First-principles data

| crystal | space group | system | functional | remark | result |
|---|---|---|---|---|---|
| 4H-SiC | - | complex formed by an Al dopant on a Si site and a Mg dopant on a Si site, 4H polytype, charge -1, spin 1, on the hexagonal site of Si and the quasi-cubic site of Si, about Cs symmetry, nucleus: Al with 4 C at 1.96 to 1.99 Å, part of the defect, 1.96 Å from the atom with the most spin | PBEsol on HSE06 geometries | - | ²⁷Al CQ 4.73 MHz; Voronoi spin population of the atom 0.015 electrons |
| bare β-Ga2O3(010) | - | surface O atom (bonded to N of the adsorbate; 2.0 Å above the adsorbate-free surface's top heavy atom) beside reacted NF3 (split into NO (with O from the slab, with no bond to the surface) and 3 × F (on Ga)), coverage 0.73 per nm² | r2SCAN ΔSCF on r2SCAN+rVV10 geometries | its lab check passed, but had no case like this; the surface is metastable, as it has a lower form; other products may be lower; less sure, as electrons probably drifted into a level that the hole pulls down | EB(O 1s) (adsorbate-free surface E_vac = 0, calibrated to one experimental line) 541.08 eV; binding energy offset of the oxygen 1s photoemission peak from the substrate's own peak 4.74 eV; final-state (screening) contribution to the O 1s binding energy shift from the substrate line -0.23 eV |
| Si diffusion along the [1-100] symmetric tilt boundary with a (11-24) boundary plane in hcp Ru | - | - | r2SCAN | this method missed its lab check | E_segr vs the solute in its ground-state site in bulk Ru (<0 = bound) -1.17 eV |
| I(ads) on Rh(111) with 1.9 C5H4Et(ads) per nm² already present | - | 1.57 nm² of surface per periodic cell | rev-vdW-DF2 | this method missed its lab check on clean surfaces | adsorption energy (negative values indicate binding) -3.29 eV |
| an O vacancy near the interface of amorphous SiO2 on β-Ga2O3(-201) | - | 1.3 Å into the amorphous SiO2 from interface 2, at a site bonded to 2 Si, Fermi level at the VBM of β-Ga2O3, against O2 molecules | HISS | one site in one model; not checked against measurements | formation energy for a defect charge of +2 -2.45 eV; formation energy for a defect charge of +1 1.96 eV; formation energy for a defect charge of 0 5.70 eV |
| wurtzite AlN | P63mc, #186 | Zr dopant on an Al site, charge state -1, 2 unpaired electrons, free-carrier scattering neglected, directionally averaged | PBEsol (partly with r2SCAN force constants) + T-matrix and Boltzmann transport | the same calculation in r2SCAN missed its lab check on dopants that give free carriers; the defect's scattering is probably a little low; leaves out scattering by the defect's spin or reorientation; from a small supercell, whose images affect the defect strongly | lattice thermal conductivity (LTC) with 1 × 10^17 defects/cm^3 at T = 300 K 311 W/m·K; phonon thermal conductivity at 300 K and a defect density of 1 × 10¹⁸ cm⁻³ 296 W/m·K; 300 K lattice thermal conductivity at a defect density of 1E19 cm-3 226 W/m·K; lattice thermal conductivity at 300 K for a defect concentration of 1 × 10²⁰ cm⁻³ 105 W/m·K; lattice thermal conductivity at 300 K for a defect concentration of 1 × 10²¹ cm⁻³ 32.6 W/m·K |
| lone Cl ad-atom on Ag(110) | - | - | r2SCAN+rVV10 | not checked against measurements | Ead, free-atom reference (negative for exothermic adsorption) -3.449 eV |
| reaction SiH2I2* → SiHI2* + H* on Si-terminated PtSi(011) (axes b < a < c) precovered with 17.7 Pt per nm² | - | 1.58 nm² of surface per periodic cell | r2SCAN+rVV10//rev-vdW-DF2 | the same calculation in rev-vdW-DF2 missed its lab check on clean surfaces' barriers; an adsorbed state may be short-lived; it may split as it lands; the saddle is mainly another motion than the bond's breaking | activation energy (Ea) relative to the adsorbed reactant state 0.01 eV |
| bare rutile GeO2(110) | - | ordered monolayer of the carboxylic acid C9H18O2 (R-COOH → RCOO* + H*, R = octyl, H* on a surface anion), 2.8 molecules per nm², 1 per cell | rev-vdW-DF2 | this kind of calculation missed its lab check; sensitive to the slab's thickness; such changes were mostly too negative | WF shift vs. uncoated substrate (flat-band vacuum-level step) -2.60 eV |
| (2×1)-O on W(110), 0.5 ML, threefold hollow adsorption | - | band of the symmetric C-H stretch of CH3 bonded to Si (3 modes per cell) at the reacting site after the step SiMe3(NMe2) → SiMe3* + NMe2*, cell covering 1.1 square nanometres | PBEsol | such values missed their lab check in r2SCAN+rVV10; the product may have lower forms | intensity-weighted ⟨ν̃_harm⟩ 2950 cm⁻¹ |
| (2×1)-O on Mo(110), 0.5 ML, threefold hollow adsorption | - | band of the symmetric Mo-N stretch of NH2 bonded to two Mo (one mode per cell) at the reacting site after the step NH3 → NH2* + H* (NH3 dissociates at a bond to H), cell covering 1.1 square nanometres | PBEsol | not checked against measurements; the product may have lower forms | per-cell infrared absorption intensity for light polarized normal to the surface 0.6 km/mol |
| Al substituting for Si at the coincidence interface of tetragonal MoSi2(110) with Ru(0001) | - | minimum-energy site, one solute / 1.24 nm², 7:19 surface supercell match, θ = 4.2°, Ru strains 1.6% and 1.3% | r2SCAN | an idealized interface, with no sites tried inside the Ru | smallest Al-Si spacing around the Al solute 2.51 Å; smallest Al-Ru spacing around the Al solute 2.53 Å; smallest Al-Mo spacing around the Al solute 2.62 Å; Bader partial charge of the Al impurity atom 2.00 e; Al solute Voronoi volume 13.7 Å^3 |
| non-crystalline InGaZnO4 | - | reaction Zn-O + HBr → Zn-Br + H-O of one molecule with one Zn-O bond, at a single typical bond 1.98 Å long, where the attacked zinc has 4 Zn–O bonds and the leaving oxygen has 3 O–Zn and 1 O–In bonds, the reacting one at 86°, 109° and 114° to the others | PBE0-D3(BJ) on r2SCAN+rVV10 geometries | a learned potential made the glass; the molecule falls apart with no barrier; the attacked bond doesn't fully break | calculated Γ–Γ gap of the periodic cell in the product configuration 3.11 eV |
| indium gallium oxide (amorphous, 3 In per 1 Ga) | - | H atom (neighbours In at 1.87 Å (which has 4 O), In at 2.18 Å (5 O), In at 2.19 Å (5 O); nearest O at 2.37 and 2.47 Å) at an O vacancy with one H 2.3 Å away (charge -1; as H on metal; the missing O was bonded to 3 In; the metals nearest to the vacant site are In at 1.3 Å, In at 2.0 Å, In at 2.5 Å, In at 3.7 Å and In at 3.8 Å) | HSE06 on r2SCAN geometries | such values missed their lab check, which had only other elements; a learned potential made the glass; the structure isn't a minimum in HSE06; it may ionize in a larger cell; metals trap two of the electrons, and in HSE06 such forms are almost never as stable as charge +1 | electric quadrupole coupling constant C_Q of the ²H nucleus 0.031 MHz; EFG asymmetry parameter η 0.46 |
| H2 adsorption on the Ru/Si-terminated CsCl-type RuSi(110) surface bearing 15.4 F per nm² | - | 0.97 nm² of surface per periodic cell | RPBE//rev-vdW-DF2 | the same calculation in rev-vdW-DF2 missed its lab check on clean surfaces; the surface itself rearranges; the layer rearranges into a lower form than its reference; an adsorbed state may be short-lived; the layer has a lower arrangement that the search missed; the search may have missed a lower arrangement of the layer; may include a further rebuilding of the surface; the layer is metastable | adsorption energy (negative values indicate binding) 0.95 eV; weakening of adsorption relative to the clean surface (positive if weaker) 1.08 eV |
| cubic Y2O3 | Ia-3, #206 | Si dopant on an Y site, 6-coordinate Y site, mean Y–O bond length 2.28 Å, spin-only moments 0 μB (charge +1) and 1 μB (charge 0) | r2SCAN | one charge is never the lowest (negative U); the host also self-traps holes; such barriers missed their lab check, and real ones can be far lower | classical hole-capture energy barrier from the crossing of the configuration-coordinate curves, initial charge 0 2.26 eV |
| Hf(MeCp)2 adsorbed on Hf/N-terminated HfN(100) | - | - | optB88-vdW//rev-vdW-DF2 | the same calculation in rev-vdW-DF2 missed its lab check | formation energy (reference species: Hf(s), CH4(g), H2(g)) 9.73 eV |
| aqueous Si-Si bond cleavage of Si(OH)F-Si by water with H3PO4 assisting, ten-atom silicon cage capped with H, edge site, as on the (100) face (cluster model) | - | 3 additional explicit water molecules, 1 M etchant, associative mechanism | ωB97M-V/SMD//B3LYP-D4 | this method missed its lab check | Gibbs free energy of activation ΔG‡ at 25 °C for the greatest climb from the reactants or any previously reached minimum 83.9 kJ mol⁻¹; per-bond log10 TST rate (rate in s⁻¹) for 1 M etchant at T = 25 °C -1.9; dilute-limit log k at 25 °C (k = second-order Eyring rate constant per bond in M⁻¹ s⁻¹) -1.9 |
| SiH3 adsorbed on Si-terminated tetragonal MoSi2(112) precovered with 9.7 F per nm² | - | 1.24 nm² cell | rev-vdW-DF2 | this method missed its lab check on clean surfaces; the surface itself rearranges; may include a further rebuilding of the surface | ΔE_form (ref. SiH4(g) and H2(g)) -0.11 eV; weakening of adsorption relative to the clean surface (positive if weaker) 0.67 eV |
| a 2-atom Rh cluster on β-Si3N4(10-10) with 4.5 NH2 and 4.5 NH per nm² | - | unreacted with the surface | rev-vdW-DF2 | the same calculation in r2SCAN+rVV10 missed its lab check; may include a change of the surface itself; an atom lies within the surface | energy of the non-flat (heaped or upright) geometry referenced to the flat-lying geometry -0.25 eV |
| gaseous SePhCl | - | name: chloro(phenyl)selenium | binary-encounter-Bethe (BEB) theory on Hartree-Fock orbitals with an ωB97M-V threshold | not checked against measurements | electron-impact ionization rate constant (Maxwellian EEDF, Te = 2 eV) 7.7e-16 m³/s; electron-impact ionization rate constant (Maxwellian EEDF, Te = 3 eV) 5.3e-15 m³/s; electron-impact ionization rate constant (Maxwellian EEDF, Te = 5 eV) 3e-14 m³/s; electron-impact ionization rate constant (Maxwellian EEDF, Te = 10 eV) 1.4e-13 m³/s |
| TaSi2 | P6222, #180 | Be dopant on a Si site | optB86b-vdW on r2SCAN geometries | not checked against measurements | defect formation energy of dissolved Be, chemical potentials fixed by bulk Be and bulk Si 0.44 eV |
| atomic I adsorbed on Si-terminated C54-TiSi2(111) precovered with 6.6 I per nm² | - | 1.36 nm² of surface per periodic cell | RPBE//rev-vdW-DF2 | the same calculation in rev-vdW-DF2 missed its lab check on clean surfaces; the surface itself rearranges | adsorption energy (negative values indicate binding) -0.77 eV; weakening of adsorption relative to the clean surface (positive if weaker) 1.20 eV |
| Pt on Ru's site in amorphous Ru50Zr50 | - | mean over sites | PBEsol on r2SCAN geometries | not checked against measurements; a learned potential made the glass | substitution energy relative to bulk Pt and bulk Ru -1.37 eV |